Simulation summary

| Formula | Space group | Case | experiment | Functional | Remark | net magnetic moment μ [μ_B/atom] |
|---|---|---|---|---|---|---|
| Co2 Pd1 Pt4 | I4mm | - | - | DFT-r2SCAN | - | 0.82 |
| MnCoPt2Ni2 | P2/m | - | - | DFT (LDA) | - | 0.97 |
| hexagonal FeGe | P6/mmm | +1.6% uniaxial strain along [11-20] | unstrained FeGe (B20, P213): saturation moment per atom = 0.5 μB (bulk, field-saturated helimagnet) | AM05 | - | 0.63 |
| Cd5 Fe1 Y1 | P4/mmm | +0.8% (110) biaxial strain | - | DFT-HSE06 | not the ground state | 0.00 |
| cubic Laves phase YCo2 | Fd-3m | - | YCo2 (amorphous): saturation moment per atom = 1.07 μB (per Co atom, extrapolated to 0 K) | DFT-HSE06 | - | 0.63 |
| Ir4 Mn1 | C2/m | 4 GPa | - | DFT-PBEsol | - | 0.00 |
| NbCo2Cu | I4/mmm | on the lattice of MoCo2Cu | - | optB86b-vdW | - | 0.00 |
| Co1 Cu1 O7 P2 | C2 | 8 GPa | - | DFT-PBEsol | doubtful | 0.36 |
| Mn2FePb | P4/mmm | - | - | DFT (LDA) | - | 1.87 |
| Al1 Au10 In1 Mn2 | I4/mmm | FM ordering | - | DFT-r2SCAN | - | 0.68 |
| Li2 Mn1 S4 Sn1 | Pc | - | - | r2SCAN+rVV10 | - | 0.62 |
| TiN (titanium nitride) | P-6m2 | - | - | DFT-PBEsol | - | 0.21 |